PtNi3Si4 (Pm, #6), -0.75% biaxial strain in the (001) plane by GGA-PBEsol → DOS within ~0.2 eV of E_F 0.278 states/eV per atom, E(ε) − E(0) 1.436 meV/atom, mean in-plane stress (negative in compression) -2.389 GPa
ScZnTlC2 (P-4m2, #115) by GGA-PBE (remark: doubtful) → DOS within ~0.2 eV of E_F 0.164 states/eV per atom
BiInSe3, freestanding sheet, +0.75% biaxial strain in its plane by PBEsol+D3 (remark: doubtful) → conduction band minimum below the vacuum level 4.68 eV
AuInSTe (R3m, #160), on the lattice of AuGaSTe by GGA-PBE → mean nearest-neighbour (NN) spacing 2.531 Å, average In-site bond length (first coordination sphere) 2.431 Å
CoPd3Ge2Si2 (Pm, #6) by MACE-MPA-0 (machine-learned potential) → bulk modulus K 138 GPa
TaNbCSi (R3m, #160) by PET-OMat-S (machine-learned potential) → G_VRH 38.82 GPa, VRH-averaged elastic modulus E 108.9 GPa, C11 255.6 GPa, C12 130.0 GPa, C13 161.9 GPa, C33 258.7 GPa
CSi3 (R3m, #160), +2.4% biaxial strain in the (0001) plane, other dimensions held by GGA-PBEsol (remark: doubtful) → E(ε) − E(0) 9.657 meV/atom
Y2ScGaN4 (P2/m, #10), on the lattice of Y2ScInN4 by HSE03 → computed lowest direct band-gap energy E_dir 1.410 eV
R8 Ge by MACE-MPA-0 (machine-learned potential) → energy relative to the lonsdaleite phase 135.9 meV/atom
Ge3Si (P-6m2, #187) by GGA-PBEsol → ΔE_f 0.03 eV/atom
CsCl-type RhAl by revPBE → DOS within ~0.2 eV of E_F 0.294 states/eV per atom, average v_F 5.415 10⁵ m/s, G_VRH 88.72 GPa, VRH-averaged elastic modulus E 230.1 GPa, C11 279.4 GPa, C12 143.0 GPa
InCo3BiS2 (R-3m, #166) by MACE-MPA-0 (machine-learned potential) → bulk modulus K 86 GPa
K2ZrWO6 (P4/mmm, #123), at 9 GPa by r²SCAN → a-axis length 3.977 Å, cell length c 8.029 Å, crystallographic density D_x 5.875 g/cc, mean nearest-neighbour (NN) spacing 2.103 Å, shortest bond length from K to its first coordination sphere 2.774 Å, distance from potassium to the furthest atom in its first coordination sphere 2.877 Å
LiSbO2 (R-3m) by GGA-PBE → cell volume per atom 13.0 A^3/atom
Sn5SSe4 (Immm, #71) by GGA-PBEsol → ΔE_f -0.44 eV/atom
Sb2Te3, freestanding sheet, +6% biaxial strain in its plane by PBE+D3 → conduction band minimum below the vacuum level 5.13 eV
Ga3Al2As3Sb2 (I-4m2, #119), at 6 GPa by GGA-PBE → dilatation ΔV/V -8.477 %
WCo2Ni2Si7 (R3m, #160), +1% biaxial strain in the (0001) plane by r²SCAN+rVV10 → cell volume per atom 13.2 A^3/atom
RuPt2Te6 (C2/m, #12) by r²SCAN → DOS within ~0.2 eV of E_F 0.414 states/eV per atom
LaYAl2O6 (P4/mmm, #123) by DFT-LDA → cell volume per atom 10.0 A^3/atom
ZnPbO2, freestanding sheet by DFT-LDA → lowest optical phonon frequency at Γ (imaginary shown as negative) 138.1 1/cm
PtPdSi (Amm2, #38) by PET-MAD-S 1.6 (machine-learned potential) (remark: without LO-TO splitting) → highest-frequency Γ mode without LO–TO splitting 359 1/cm
CdHgSSe (P3m1, #156) by r²SCAN+D3(BJ) (remark: doubtful: it includes the strain energy of another functional's geometry) → ΔE_f -0.49 eV/atom
TaVMoC2 (R3m) by GGA-PBE → cell volume per atom 11.6 A^3/atom
SrLaGaO4 (I4mm, #107), +1.5% biaxial strain in the (110) plane by GGA-PBEsol → cell volume per atom 13.4 A^3/atom
Re2O4Cl5 (P1, #1), +1.5% biaxial strain in the (001) plane by HSE06@PBE → magnetic moment 0.09 Bohr magnetons per atom
InGaAl2S6 (R3, #146) by GGA-PBE → ΔE_f -0.76 eV/atom
ZrWSSe3 (P3m1, #156), on the lattice of MoWSSe3 by PBE+D3(BJ) → computed band gap 0.00 eV
ZrPtS4, freestanding sheet, -1% uniaxial strain in its plane, at right angles to a shortest lattice vector by GGA-PBE → conduction band minimum below the vacuum level 5.25 eV
Y2O3 (P-4m2, #115) by GGA-PBE → computed lowest direct band-gap energy E_dir 1.690 eV [experiment: Y2O3 (cubic, Ia-3): band gap 5.6 eV]
cinnabar (HgS) (P3221), -3% biaxial strain in the (0001) plane by revPBE+D3(BJ) → computed lowest direct band-gap energy E_dir 0.816 eV [experiment: unstrained HgS (α (cinnabar, hexagonal), P3121): band gap 2.0 eV]
WMoSe6 (Amm2, #38) by rev-vdW-DF2 → DOS within ~0.2 eV of E_F 0.479 states/eV per atom